First-principles data

| Crystal | System | Functional | Remark | Result |
|---|---|---|---|---|
| CH3O on Ir(111) with 1.9 preadsorbed MeCp ligands per nm² | 1.61 nm² cell | optB88-vdW//rev-vdW-DF2 | the same calculation in rev-vdW-DF2 missed its lab check on clean surfaces | ΔE_form with CH4, H2O and H2 gases as the energy reference 1.02 eV |
| fluorine substituting for oxygen in amorphous indium gallium zinc oxide (In:Ga:Zn = 1:3:6) | mean over sites, Fermi level at the conduction band minimum, against ½F2 and ½O2 | HISS | a learned potential made the glass; not checked against measurements | charged-state formation energy (q = +1) -0.18 eV |
| fluorine substituting for oxygen in amorphous indium zinc oxide with In:Zn = 1:3 | at an O site originally bonded to Zn at 1.95 Å, Zn at 2.00 Å, Zn at 2.03 Å, In at 2.05 Å, Fermi level at the conduction band minimum, against ½F2 and ½O2 | DD-PBE0 | a learned potential made the glass; not checked against measurements; one site in one model; includes a lasting rearrangement of the glass | charged-state formation energy (q = +1) -0.86 eV |
| interstitial O near the a-Hf0.5Zr0.5O2/a-SiO2 interface | 1.2 Å into the amorphous Hf0.5Zr0.5O2 from interface 1, bonded to 3 Zr at charge +1, bonded to 3 Zr at charge -2, Fermi level at the VBM of amorphous Hf0.5Zr0.5O2, against O2 molecules | HISS | one site in one model; includes a wider rearrangement of the stack; the defect moves or rebonds away from this site; not checked against measurements | ΔHf (q = -1) 3.64 eV; ΔHf (q = -2) 5.35 eV |
| SiBr2CH3(ads) on hex. MoSi2(10-11) (Si-term.) | - | RPBE//rev-vdW-DF2 | the same calculation in rev-vdW-DF2 missed its lab check; some starts fell apart, so it may be short-lived | ΔEf [CH4(g)/SiH4(g)/HBr(g)/H2(g) reference] -1.17 eV |
| SiCl adsorbed on Si-terminated tetragonal WSi2(112) precovered with 12.9 O per nm² | 1.24 nm² cell | optB88-vdW//rev-vdW-DF2 | the same calculation in rev-vdW-DF2 missed its lab check on clean surfaces; the surface itself rearranges; the layer rearranges into a higher form than its reference, and a lower one may exist; an adsorbed state may be short-lived; may include a further rebuilding of the surface | ΔE_form with SiH4, HCl and H2 gases as the energy reference 0.11 eV; ΔE_ads relative to the clean surface (positive = weaker adsorption) 1.19 eV |
| atomic Si adsorbed on Ni-terminated δ-Ni2Si(100) (axes b < a < c) precovered with 3.8 SiCl per nm² | 1.05 nm² cell | rev-vdW-DF2 | this method missed its lab check on clean surfaces | ΔEf [SiH4(g)/H2(g) reference] -0.73 eV |
| an N vacancy near the interface of Al2SiO5 on GaN(0001) | 3.5 Å into the GaN from interface 2, the N face, (000-1), of GaN against Al2SiO5, at a site bonded to 4 Ga, Fermi level at the VBM of GaN, against N2 molecules | r2SCAN | one site in one model; not checked against measurements | ΔHf (q = +1) 1.41 eV; ΔHf (q = 0) 4.01 eV; ΔHf (q = -1) 6.53 eV |
| H interstitial near the amorphous Al2O3/monolayer MoS2 interface | 1.0 Å into the amorphous Al2O3 from interface 1, bonded to 1 O at charge +1, bonded to 1 S at charge -1, Fermi level at the VBM of monolayer MoS2, against H2 molecules | HISS | one site in one model; its depth differs with its charge; not checked against measurements | ΔHf (q = -1) 3.33 eV |
| F on O's site in amorphous Ga-Zn oxide (Ga:Zn = 1:2) | at an O site originally bonded to Ga at 1.89 Å, Ga at 1.95 Å, Zn at 2.09 Å, Zn at 2.15 Å, Fermi level at the conduction band minimum, against ½F2 and ½O2 | HSE06 (relaxed in HSE06) | a learned potential made the glass; not checked against measurements; one site in one model; may include the glass's own relaxation | charged-state formation energy (q = +1) -0.32 eV; charged-state formation energy (q = -1) -0.06 eV |
| near-interface oxygen interstitial in SiO2/4H-SiC(11-20) | 0.8 Å into the amorphous SiO2 from interface 1, bonded to 2 Si at charge +1, bonded to 2 Si at charge -2, Fermi level at the VBM of 4H-SiC, against O2 molecules | HISS | one site in one model; its rebonding leaves an atom further out short of a bond; the defect moves or rebonds away from this site; its depth differs with its charge; not checked against measurements | ΔHf (q = -1) 1.36 eV |
| Si(CH3)(OC(CH3)(CHC(CH3)(O))) adsorbed on Pt(111) | - | optB88-vdW//rev-vdW-DF2 | the same calculation in rev-vdW-DF2 missed its lab check | ΔEf [CH4(g)/SiH4(g)/H2O(g)/H2(g) reference] 1.79 eV |
| Hf(CH3)(NH2)Cp2 adsorbed on Hf/N-terminated HfN(100) | - | RPBE//rev-vdW-DF2 | the same calculation in rev-vdW-DF2 missed its lab check | formation energy taking Hf(s), CH4(g), NH3(g) and H2(g) as the reference states 11.67 eV |
| Ru(CO)3 on the mixed aluminum/ruthenium-terminated RuAl (110) surface | - | r2SCAN+rVV10//rev-vdW-DF2 | the same calculation in rev-vdW-DF2 missed its lab check; the slab's lower magnetic state isn't used | formation energy taking Ru(s), CH4(g), H2O(g) and H2(g) as the reference states 3.64 eV |
| V_O close to the interface of SiO2 with unstrained Si0.25Ge0.75(001) | 5.6 Å into the amorphous SiO2 from interface 2, at a site bonded to 2 Si, Fermi level at the VBM of Si0.25Ge0.75, against O2 molecules | HISS | one site in one model; not checked against measurements | ΔHf (q = 0) 5.99 eV |
| interstitial H near the interface of amorphous SiO2 on β-Ga2O3(010) | 1.6 Å into the amorphous SiO2 from interface 2, bonded to 1 O at charge +1, bonded to 1 Ga at charge -1, Fermi level at the VBM of β-Ga2O3, against H2 molecules | r2SCAN | one site in one model; its depth differs with its charge; not checked against measurements | ΔHf (q = -1) 2.70 eV |
| H(ads) on TaSi2(10-12) (Si termination, Cl precoverage 5.2 nm⁻²) | 1.53 nm² cell | optB88-vdW//rev-vdW-DF2 | the same calculation in rev-vdW-DF2 missed its lab check on clean surfaces | formation energy with H2(g) as the reference state -0.27 eV; ΔE_ads relative to the clean surface (positive = weaker adsorption) 0.06 eV |
| CH2 on Me-amd-precovered Ru(0001) (3.1 Me-amd/nm²) | 1.59 nm² cell, Me-amd: N,N'-dimethylacetamidinate | rev-vdW-DF2 | this method missed its lab check on clean surfaces | ΔEf [CH4(g)/H2(g) reference] 0.63 eV |
| atomic H adsorbed on Al-terminated θ-CuAl2(001) precovered with 2.2 hfac per nm² | 1.83 nm² cell, hfac: hexafluoroacetylacetonate | r2SCAN+rVV10//rev-vdW-DF2 | the same calculation in rev-vdW-DF2 missed its lab check on clean surfaces; the layer rearranges into a lower form than its reference; the search may have missed a lower arrangement of the layer | formation energy with H2(g) as the reference state -0.34 eV |
| atomic Si adsorbed on Si-terminated Mo3Si(110) precovered with 14.8 Si per nm² | 1.35 nm² cell | optB88-vdW//rev-vdW-DF2 | the same calculation in rev-vdW-DF2 missed its lab check on clean surfaces; the layer has a lower arrangement that the search missed | ΔEf [SiH4(g)/H2(g) reference] 0.36 eV; ΔE_ads relative to the clean surface (positive = weaker adsorption) 0.75 eV |
| interstitial O near the a-ZrO2/a-Al2O3 interface | 5.1 Å into the amorphous Al2O3 from interface 2, bonded to 2 O at charge +2, bonded to 3 Al at charge -2, Fermi level at the VBM of amorphous ZrO2, against O2 molecules | HSE06 | one site in one model; its depth differs with its charge; not checked against measurements | ΔHf (q = +2) -1.18 eV; ΔHf (q = +1) 0.08 eV |
| substitutional Ga on the Si site near the interface of SiO2 on the polar faces of Al0.25Ga0.75N | 3.7 Å into the amorphous SiO2 from interface 1, the metal face, (0001), of Al0.25Ga0.75N against SiO2, at a site bonded to 4 O, Fermi level at the VBM of Al0.25Ga0.75N, against α-Ga and Si | HSE06 | one site in one model; a hybrid's energy for a metal is a doubtful reference; not checked against measurements | ΔHf (q = -1) 5.83 eV |
| Ni(CH2CHCH2) on the Al-terminated (100) surface of NiAl | - | RPBE//rev-vdW-DF2 | the same calculation in rev-vdW-DF2 missed its lab check | reaction energy of formation from solid nickel, gaseous CH4 and gaseous H2 2.04 eV |
| ring fragment cyclo[CH2CH2CH2CH2CH] adsorbed on the Si-terminated Mo5Si3(110) facet | - | r2SCAN+rVV10//rev-vdW-DF2 | the same calculation in rev-vdW-DF2 missed its lab check | ΔEf [CH4(g)/H2(g) reference] 3.77 eV |
| H interstitial near the HfO2/GaN(0001) interface | 1.1 Å into the amorphous HfO2 from interface 1, the Ga face, (0001), of GaN against HfO2, bonded to 1 O at charge +1, bonded to 1 Ga + 1 Hf at charge -1, Fermi level at the VBM of GaN, against H2 molecules | HSE06 | one site in one model; its depth differs with its charge; not checked against measurements | ΔHf (q = -1) 3.97 eV |
| OH adsorbed on (211)-oriented rhodium after prior adsorption of 1.7 C₅H₅ groups per nm² | 1.78 nm² cell | RPBE//rev-vdW-DF2 | the same calculation in rev-vdW-DF2 missed its lab check on clean surfaces; the search may have missed a lower arrangement of the layer | ΔEf [H2O(g)/H2(g) reference] -0.15 eV |
| near-interface W_Ga in an a-Al2O3/a-InGaZnO4 stack | 0.6 Å into the amorphous InGaZnO4 from interface 2, at a site bonded to 5 O, Fermi level at the VBM of amorphous InGaZnO4, against bcc W and α-Ga | r2SCAN | one site in one model; not checked against measurements | ΔHf (q = +1) -1.00 eV |
| CHCHC on the Al-terminated (10-11) surface of Ni2Al3 | - | r2SCAN+rVV10//rev-vdW-DF2 | the same calculation in rev-vdW-DF2 missed its lab check | ΔEf [CH4(g)/H2(g) reference] 3.46 eV |
| CH3N(C)CH2C(CH3)O adsorbed on Ni(111) | - | r2SCAN+rVV10//rev-vdW-DF2 | the same calculation in rev-vdW-DF2 missed its lab check | ΔEf [CH4(g)/NH3(g)/H2O(g)/H2(g) reference] 5.34 eV |
| atomic O adsorbed on Ru/Si-terminated CsCl-type RuSi(110) precovered with 12.3 O per nm² | 0.97 nm² cell | optB88-vdW//rev-vdW-DF2 | the same calculation in rev-vdW-DF2 missed its lab check on clean surfaces; the surface itself rearranges; the layer rearranges into a higher form than its reference, and a lower one may exist; the layer has a lower arrangement that the search missed; the search may have missed a lower arrangement of the layer; may include a further rebuilding of the surface | ΔEf [H2O(g)/H2(g) reference] -0.58 eV; ΔE_ads relative to the clean surface (positive = weaker adsorption) -0.26 eV |
| hydrogen at an interstitial site near the junction of orthorhombic-phase HfO2(100) and amorphous SiO2 | 0.9 Å into the amorphous SiO2 from interface 1, bonded to 1 O at charge +1, bonded to 1 Si at charge -1, Fermi level at the VBM of orthorhombic HfO2, against H2 molecules | HSE06 | one site in one model; the H stays a proton, with its electrons on the stack's own atoms; not checked against measurements | ΔHf (q = 0) 2.05 eV |
| near-interface In_Si in an a-SiO2/a-InGaZnO4 stack | 0.2 Å into the amorphous SiO2 from interface 1, at a site bonded to 4 O, Fermi level at the VBM of amorphous InGaZnO4, against tetragonal In and Si | HSE06 | one site in one model; a hybrid's energy for a metal is a doubtful reference; not checked against measurements | ΔHf (q = 0) 6.44 eV; ΔHf (q = -1) 7.56 eV |